triclinic GaV8C4 (space group P-1), neutral Ga-on-vanadium antisite defect (site 1 of 4), 26-atom simulation cell / r2SCAN+SOC / density of states within about 0.4 eV of the Fermi level 0.624 states/eV per atom
FePd9Ag2 (space group P4/mmm), neutral H interstitial, 24-atom cell, from the pure elements / GGA-PBEsol / formation energy -0.41 eV
ZrGe (space group Pnma), (001) surface, 5.4 Å film / r2SCAN+SOC / work function 4.04 eV
orthorhombic Zn3MgSi2O8 (space group Imm2), neutral O vacancy (next to 1 Mg, 1 Si and 2 Zn), 28 atoms per supercell, pure elements as reference / vdW-DF-cx (remark: doubtful: it includes the strain energy of another functional's geometry) / formation energy 5.44 eV